Simulation summary

Task: estimate the r2SCAN meta-GGA result for the (100) surface of V6GaSn (space group Pm-3) (remark: on the V2Sn side of (100), next to V).
Answer: barrier to splitting adsorbed NH3 in r2SCAN 0.68 eV, energy of NH3's fragments side by side in r2SCAN -1.79 eV and transition-state energy for splitting NH3 in r2SCAN -0.53 eV

Task: estimate the RPBE result for In2GeTe (space group I-42d) (compare: mixture).
Answer: band gap in RPBE 0.00 eV

Task: estimate the r2SCAN+rVV10 result for BaRhAs (space group P213).
Answer: calculated band gap 0.00 eV

Task: estimate the G0W0 with the Wannier-Mott model (from r2SCAN) result for Mg26HgSe27 (space group Fm-3m) (remark: with the binding by the Wannier-Mott model).
Answer: calculated optical gap by G0W0 and the Bethe-Salpeter equation 2.59 eV

Q: What does r2SCAN (on a learned potential's structures, which DFT didn't relax again where its forces were small, with any size correction from that potential's own relaxations) give for BaSr4O5 (space group C2/m) (remark: here with no correction for the supercell's size)?
A: The migration barrier for interstitial H along the easiest path is 0.561 eV.

Task: estimate the r2SCAN meta-GGA result for K2Zn3Se4 (space group Ibam).
Answer: binding energy of a hydrogen-like donor 31.4 meV, orbital radius of a hydrogen-like donor 21.1 Å and static permittivity that screens a point charge 11.0

Q: What does r2SCAN+rVV10 give for Li4Ba3As4 (space group Immm)?
A: The density is 4.66 g/cm³, the energy above competing phases is -7 meV/atom and the cohesive energy is 3.44 eV/atom.

Task: estimate the an optimally tuned hybrid (PBE-based) result for SrCuSF (space group P4/nmm).
Answer: tuned share of exact exchange at short range 25.0 % and spread of the Wannier function that it's tuned on 2.20 Å²

Task: estimate the r2SCAN meta-GGA result for dilute-limit Si incorporation in Ti2GaC MAX phase (space group P63/mmc).
Answer: heat of solution of Si on C's site 1.78 eV, heat of solution of Si on C's site at saturation 3.08 eV and change of volume by one atom of Si on C's site 12.3 Å³

Task: estimate the r2SCAN+rVV10 result for the (001) surface plane of ZrSnF6 (space group P2/c).
Answer: semilocal ionisation energy 7.96 eV and semilocal electron affinity 3.69 eV

Task: estimate the r2SCAN meta-GGA result for α-trisilicon tetranitride.
Answer: density 3.19 g/cm³, energy above competing phases -497 meV/atom and cohesive energy 6.02 eV/atom
Measurements on it find a density of 3.2 g/cm³ (α, ceramic, hot pressed) and a cohesive energy of 3993.2 kJ/mol, or 5.9124 eV per atom (α).

Task: estimate the the study of doping limits (r2SCAN, against HSE06's band edges) result for delafossite SmCuO2.
Answer: n-type doping limit below the conduction-band bottom 1.23 eV and p-type doping limit above the valence-band top 0.24 eV

Q: What does r2SCAN meta-GGA give for the (151) surface plane of scandium digermanide (ScGe2) (space group Cmcm)?
A: The work function is 3.65 eV.

Task: estimate the r2SCAN+rVV10 result for BiGaTe2 (space group R-3m).
Answer: formation energy -0.21 eV per atom

Task: estimate the r2SCAN meta-GGA result for SrBi2O(BO3)2 (space group P63/m).
Answer: density 6.79 g/cm³, energy above competing phases -1 meV/atom and cohesive energy 5.46 eV/atom

Q: What does r2SCAN meta-GGA give for Ga8CrTa7F48 (space group P1) (remark: the magnetic order is undecided)?
A: The largest atomic moment is 2.43 μB, the magnetisation is 0.06 T and the lead of parallel spins over the best other order is -1 meV per magnetic atom.

Task: estimate the HSE06 with spin-orbit coupling where it matters, over all directions result for Ruddlesden-Popper SrLa2Al2O7.
Answer: electron effective mass 0.75 electron masses

Q: What does G0W0 from r2SCAN, before the exciton give for normal spinel magnesium thioindate?
A: The calculated band gap by G0W0, before the exciton is 3.12 eV.

Q: What does the study of adsorption in HSE06+D4 (starting from r2SCAN+rVV10's structures) give for the (310) surface of La5AuTe4 (space group I4/m)?
A: The adsorption energy of O by HSE06+D4 is -1.68 eV, the adsorption energy of S by HSE06+D4 is -2.44 eV and the adsorption energy of O less that of S by HSE06+D4 is 0.766 eV.

Task: estimate the r2SCAN meta-GGA result for a beryllium interstitial (Be(i)) in Ca2Pd9As3 (space group C2/c).
Answer: binding energy of one added Be atom 0.16 eV, volume that one added Be atom takes up 12.0 Å³ and change of the cell's net moment with one Be atom added 0.00 μB

Task: estimate the DFT (PBEsol) result for trigonal V6C5.
Answer: density 5.82 g/cm³, energy above competing phases -26 meV/atom and states at Fermi level 0.50 per eV per atom

Task: estimate the r2SCAN meta-GGA result for KAgCO3 (space group Ibca).
Answer: bulk modulus 39 GPa

Q: What does r2SCAN meta-GGA give for the (112) surface plane of Ca2Pd3AuSi4 (space group P-4m2)?
A: The work function is 4.20 eV.

Q: What does r2SCAN+rVV10 give for a neutral Te vacancy in Mg2HgTe3 (space group Cc) (Te-rich)?
A: The formation energy is 2.23 eV.

Task: estimate the r2SCAN meta-GGA result for the (11-20) surface plane of Zr6FeGa2 (space group P-62m).
Answer: adsorption energy of whole H2 in r2SCAN -0.41 eV

Task: estimate the TDDFT on the F centre (PBE0, in an embedded cluster) result for K4OI2 (space group I4/mmm).
Answer: mean energy of the F centre's absorption band by TDDFT 2.05 eV, photon energy of the lowest part of the F centre's band by TDDFT 2.00 eV and splitting of the F centre's band by TDDFT 0.14 eV

Task: estimate the r2SCAN+rVV10 result for Tl2SiS3 (space group P-1).
Answer: calculated band gap 2.25 eV
Measurements on Tl2SiS3 (P-1) find a band gap of 2.6 eV.

Q: What does r2SCAN meta-GGA give for AcGaN (space group R-3m)?
A: The shear modulus is 43 GPa and the Young's modulus is 111 GPa.

Q: What does the study of a defect (r2SCAN+rVV10, against HSE06's band edges, with one trapped carrier's self-interaction removed) give for K on Sr's site in Sr5Sb2O2 (space group Ima2)?
A: The defect's formation energy in mid-gap, under the growth that favours it is 0.04 eV and the defect's formation energy in mid-gap on its cheapest site, under the growth that favours it is 0.04 eV.

Task: estimate the r2SCAN+rVV10 result for Ti5As3 (space group Pnma).
Answer: formation energy -1.00 eV per atom

Q: What does r2SCAN0 give for Ba7Sr8Pd(O2)16 (space group P1)?
A: The formation energy is -1.92 eV per atom.

Task: estimate the r2SCAN meta-GGA result for Li5TaO5 (space group C2/m).
Answer: electron mass in the lightest direction 0.56 mₑ, electron mass in the heaviest direction 6.18 mₑ, electrons' distance to the next band at their edge 0.34 eV, electrons' least distance to the next band, among the states near their edge 0.04 eV, distance from the electrons' edge to the other spin's 0.00 eV and hole mass in the lightest direction 1.40 mₑ